DFT-r2SCAN predicts that an O atom (bonded to 2 In and 1 Ga; to 2 In and 2 Ga without the defect; 2.84 Å from the defect) at interstitial H (charge -1; as H on metal; nearest metals Ga at 1.8 Å, In at 1.9 Å, Ga at 2.2 Å, Ga at 3.2 Å and Ga at 3.3 Å) in amorphous In-Ga-Zn-O (In:Ga:Zn = 1:4:1) (remark: such values missed their lab check; a learned potential made the glass; usually not the lowest form at this charge; includes a lasting rearrangement of the glass) has a ¹⁷O quadrupolar coupling constant C_Q of 4.63 MHz and a quadrupolar asymmetry parameter ηQ of 0.47.
LAK on r2SCAN geometries predicts that an O atom (bonded to 1 In and 2 Ga; to 2 In and 2 Ga without the defect; 1.82 Å from the defect) at an O vacancy (charge +2; the missing O was bonded to 1 In and 2 Ga; nearest metals Ga at 2.1 Å, In at 2.1 Å, Ga at 2.2 Å, Ga at 2.6 Å and Ga at 3.4 Å) in amorphous indium-gallium oxide (1:2 In:Ga) (remark: such values missed their lab check; a learned potential made the glass) has a ¹⁷O quadrupolar coupling constant C_Q of 4.31 MHz.